Simulation summary

Task: estimate the BEEF-vdW result for Cu$_{5}$AgO$_{2}$ (Cm, No. 8).
Answer: energy of formation -0.2 eV per atom

Task: estimate the LDA result for PtNi$_{4}$Cu$_{4}$ (I4/mmm, No. 139) (remark: doubtful: it includes the strain energy of another functional's geometry).
Answer: energy of formation 0.0 eV per atom

In the lab, AuAl2 (Fm-3m) shows a formation enthalpy of -30.2 kcal/mol (298 K).
Task: estimate the PET-OMat-S (machine-learned potential) result for purple plague (AuAl$_{2}$).
Answer: energy of formation -0.4 eV per atom

Q: What does r²SCAN give for YbPd$_{3}$Pt$_{2}$ (Cmmm, No. 65) (remark: doubtful: two programs disagree under PBEsol)?
A: The energy of formation is -0.6 eV per atom.

Task: estimate the HSE result for MgCdPbHgSe$_{4}$ (I$\bar{4}$, No. 82).
Answer: energy of formation -0.7 eV per atom

Q: What does r²SCAN give for LaVNiP$_{2}$ (I$\bar{4}$m2, No. 119)?
A: The energy of formation is -1.1 eV per atom.

Task: estimate the r2SCAN+D3(BJ)-ATM result for In$_{3}$GaP$_{2}$Sb$_{2}$ (R3m, No. 160).
Answer: energy of formation -0.3 eV per atom

Task: estimate the AM05 result for Ni3Ag6InSb (Cm) (remark: doubtful: it includes the strain energy of another functional's geometry).
Answer: energy of formation 0.1 eV per atom